Q: What does r²SCAN+U give for monoclinic FeSbO4 in Cm, No. 8?
A: The mean atomic volume is 11 Å^3/atom.

Q: What does r²SCAN+rVV10 give for monoclinic ReBe3ZnN5 in P2_1, No. 4?
A: The mean atomic volume is 10 Å^3/atom.